Calculated properties

compound & case & functional & remark & quadrupole coupling C_Q of ⁷¹Ga [MHz] & field-gradient asymmetry η \\
\hline
InGaZnO₄ (amorphous) & Ga atom (bonded to 4 O and 1 H; to 4 O without the defect; 1.71 Å from the defect) at interstitial H (charge -1; as H on metal; nearest metals Zn at 1.7 Å, Ga at 1.7 Å, Zn at 2.7 Å, Ga at 3.2 Å and Ga at 3.2 Å) & r2SCAN & such values missed their lab check; a learned potential made the glass; usually not the lowest form at this charge & 17.8 & 0.58 \\